Calculated properties

Crystal & Symmetry & System & expt. & Functional & Remark & Formation energy [eV/atom] \\
\hline
Ta2Mo9 & P-1 & - & - & r2SCAN+SOC & doubtful: it includes the strain energy of another functional's geometry & -0.1 \\
Ir5Al6 & Immm & - & - & DFT-r2SCAN & - & -1.0 \\
ordered Hg0.75Zn0.25Te & I-42m & - & - & GAM & doubtful: it includes the strain energy of another functional's geometry & -0.1 \\
SnHg3Se4 & I-42m & - & - & SCAN & doubtful: it includes the strain energy of another functional's geometry & -0.1 \\
SnPtO4 & C2/m & ultrathin sheet, thickness 1 layer & - & r2SCAN+D3(BJ) & - & -1.1 \\
ZrVSnSe6 & Cm & - & - & r2SCAN+D3(BJ) & - & -0.9 \\
TaMoFe4 & P-3m1 & - & - & DFT-r2SCAN & doubtful: it includes the strain energy of another functional's geometry & 0.1 \\
Sr4SnP & P4/mmm & - & - & MS-B86bl & doubtful: it includes the strain energy of another functional's geometry & -0.7 \\
ordered Ba0.5Sr0.5BiCuS3 & Amm2 & - & - & optPBE-vdW & - & -1.1 \\
alpha-tin(II) oxide & - & - & formation enthalpy = -68.4 kcal/mol, or -1.48 eV/atom (single crystal, 298 K) & r2SCAN+D3(BJ) & - & -1.4 \\
Ti3Te2 & I4/mmm & sheet, 1 layer & - & PET-MAD-S 1.6 (machine-learned potential) & doubtful: it includes the strain energy of another functional's geometry & -0.6 \\
Y2FeAl4Ga2 & I4/mmm & - & - & DFT-HSE06 & doubtful & -0.5 \\
SnPb2CdS4 & P4/mmm & - & - & DFT-PBEsol & - & -0.5 \\
V12GaCoRh2 & Fm-3 & - & - & DFT-r2SCAN & - & -0.3 \\
FeRhNi2 & I4/mmm & - & - & DFT (LDA) & doubtful: it includes the strain energy of another functional's geometry & 0.0 \\
Hf3AlP & Cmcm & - & - & MACE-MPA-0 (machine-learned potential) & - & -0.7 \\
Fe3Co3Ni4 & P3m1 & - & - & SevenNet-0 (machine-learned potential) & - & 0.1 \\
ordered Zn0.8Hg0.2Se0.2Te0.8 & P1 & - & - & vdW-DF-cx & doubtful: it includes the strain energy of another functional's geometry & -0.3 \\
Mg5HfAg4 & P4/mmm & - & - & DFT-PBEsol & - & -0.2 \\
AlGa4NP4 & P1 & - & - & DFT-HSE06 & - & -0.5 \\
ordered W0.5Mo0.5Pd2 & P4/mmm & - & - & PET-OMat-S (machine-learned potential) & - & -0.1 \\
ordered Ta0.1Nb0.9 & P4/mmm & - & - & MACE-MPA-0 (machine-learned potential) & - & 0.0 \\
Fe4Ni3Pt3Cu2 & I4/mmm & - & - & DFT-PBEsol & - & -0.1 \\
platinous sulfide & P4_2/m & - & PtS (cooperite, P42/mmc): formation enthalpy = -81.6 kJ/mol, or -0.423 eV/atom & DFT-PBEsol & - & -0.4 \\